DFT results

r2SCAN meta-GGA run on NiAs-type AlP in P63/mmc finished: degree of elongation of the equilibrium particle shape = 1.01, Wulff shape flatness = 1, Wulff area ratio A_{hkl}/A_total for the dominant form = 44 %, weighted surface energy γ̄ (Wulff shape) = 0.78 J/m^2, nanoparticle formation energy (size 5 nm) = -0.338 eV atom⁻¹, equilibrium crystal shape (ECS) sphericity Ψ = 0.95
r2SCAN meta-GGA run on ZrSiO4 in I41/amd finished: degree of elongation of the equilibrium particle shape = 1.44, Wulff shape flatness = 1, Wulff area ratio A_{hkl}/A_total for the dominant form = 54 %, weighted surface energy γ̄ (Wulff shape) = 1.31 J/m^2, nanoparticle formation energy (size 5 nm) = -3.301 eV atom⁻¹, equilibrium crystal shape (ECS) sphericity Ψ = 0.89
r²SCAN+rVV10 run on In2SbSe in P4/mmm finished: degree of elongation of the equilibrium particle shape = 1.18, Wulff shape flatness = 1, Wulff area ratio A_{hkl}/A_total for the dominant form = 60 %, weighted surface energy γ̄ (Wulff shape) = 0.473 J/m^2, nanoparticle formation energy (size 5 nm) = -0.257 eV atom⁻¹, equilibrium crystal shape (ECS) sphericity Ψ = 0.87
r2SCAN meta-GGA run on Ga4LiY in P-6m2 finished: degree of elongation of the equilibrium particle shape = 1, Wulff shape flatness = 1.31, Wulff area ratio A_{hkl}/A_total for the dominant form = 38 %, weighted surface energy γ̄ (Wulff shape) = 1.08 J/m^2, nanoparticle formation energy (size 5 nm) = -0.417 eV atom⁻¹, equilibrium crystal shape (ECS) sphericity Ψ = 0.96
r2SCAN meta-GGA run on BaLa2O2 in I4/mmm finished: degree of elongation of the equilibrium particle shape = 1, Wulff shape flatness = 1.34, weighted surface energy γ̄ (Wulff shape) = 0.455 J/m^2, nanoparticle formation energy (size 5 nm) = -2.298 eV atom⁻¹, equilibrium crystal shape (ECS) sphericity Ψ = 0.90
r²SCAN+rVV10 run on Al7Mg5O16 in P2/m finished: degree of elongation of the equilibrium particle shape = 1.01, Wulff shape flatness = 1.03, weighted surface energy γ̄ (Wulff shape) = 1.586 J/m^2, nanoparticle formation energy (size 5 nm) = -3.032 eV atom⁻¹, equilibrium crystal shape (ECS) sphericity Ψ = 0.89
r2SCAN meta-GGA run on OSn3Zr5 in P6_3/mcm finished: degree of elongation of the equilibrium particle shape = 1, Wulff shape flatness = 1.204, Wulff area ratio A_{hkl}/A_total for the dominant form = 42 %, weighted surface energy γ̄ (Wulff shape) = 1.50 J/m^2, nanoparticle formation energy (size 5 nm) = -0.914 eV atom⁻¹, equilibrium crystal shape (ECS) sphericity Ψ = 0.97
r2SCAN meta-GGA run on Zr2RuRh in Fm-3m finished: degree of elongation of the equilibrium particle shape = 1, Wulff shape flatness = 1, weighted surface energy γ̄ (Wulff shape) = 1.761 J/m^2, nanoparticle formation energy (size 5 nm) = -0.494 eV atom⁻¹, equilibrium crystal shape (ECS) sphericity Ψ = 0.93
r2SCAN meta-GGA run on ScTiN2 in R-3m finished: degree of elongation of the equilibrium particle shape = 1.01, Wulff shape flatness = 1, Wulff area ratio A_{hkl}/A_total for the dominant form = 100 %, weighted surface energy γ̄ (Wulff shape) = 1.407 J/m^2, nanoparticle formation energy (size 5 nm) = -1.931 eV atom⁻¹, equilibrium crystal shape (ECS) sphericity Ψ = 0.81
r²SCAN+rVV10 run on Au3Bi2Rb3 in R-3m (remark: with most of the surface rearranged) finished: degree of elongation of the equilibrium particle shape = 1, Wulff shape flatness = 1.79, Wulff area ratio A_{hkl}/A_total for the dominant form = 32 %, weighted surface energy γ̄ (Wulff shape) = 0.42 J/m^2, nanoparticle formation energy (size 5 nm) = -0.293 eV atom⁻¹, equilibrium crystal shape (ECS) sphericity Ψ = 0.90
r2SCAN meta-GGA run on B2Pd5 in C2/c finished: degree of elongation of the equilibrium particle shape = 1.13, Wulff shape flatness = 1, Wulff area ratio A_{hkl}/A_total for the dominant form = 15.6 %, weighted surface energy γ̄ (Wulff shape) = 1.63 J/m^2, nanoparticle formation energy (size 5 nm) = -0.105 eV atom⁻¹, equilibrium crystal shape (ECS) sphericity Ψ = 0.96
r2SCAN meta-GGA run on Pd13B2 in P-1 finished: degree of elongation of the equilibrium particle shape = 1.01, Wulff shape flatness = 1.03, Wulff area ratio A_{hkl}/A_total for the dominant form = 16 %, weighted surface energy γ̄ (Wulff shape) = 1.59 J/m^2, nanoparticle formation energy (size 5 nm) = 0.009 eV atom⁻¹, equilibrium crystal shape (ECS) sphericity Ψ = 0.94
r²SCAN+rVV10 run on MgSb2Sn in I-42d finished: degree of elongation of the equilibrium particle shape = 1, Wulff shape flatness = 1.02, Wulff area ratio A_{hkl}/A_total for the dominant form = 32 %, weighted surface energy γ̄ (Wulff shape) = 0.62 J/m^2, nanoparticle formation energy (size 5 nm) = -0.026 eV atom⁻¹, equilibrium crystal shape (ECS) sphericity Ψ = 0.97
r2SCAN meta-GGA run on strontium perrhenate (SrRe2O8) in P-3m1 finished: degree of elongation of the equilibrium particle shape = 1, Wulff area ratio A_{hkl}/A_total for the dominant form = 51 %, nanoparticle formation energy (size 5 nm) = -2.133 eV atom⁻¹, area fraction of {0001} facets in the Wulff shape = 50.9 %
r2SCAN meta-GGA run on CdLa12Ni6 in Im-3 finished: degree of elongation of the equilibrium particle shape = 1, Wulff shape flatness = 1, weighted surface energy γ̄ (Wulff shape) = 0.88 J/m^2, nanoparticle formation energy (size 5 nm) = -0.068 eV atom⁻¹, equilibrium crystal shape (ECS) sphericity Ψ = 0.98, area fraction of {100} facets in the Wulff shape = 9.1 %
r2SCAN meta-GGA run on Ti3Ni4Ga2 in P-3m1 finished: degree of elongation of the equilibrium particle shape = 1.02, Wulff shape flatness = 1, Wulff area ratio A_{hkl}/A_total for the dominant form = 16 %, weighted surface energy γ̄ (Wulff shape) = 2.065 J/m^2, nanoparticle formation energy (size 5 nm) = -0.297 eV atom⁻¹, equilibrium crystal shape (ECS) sphericity Ψ = 0.97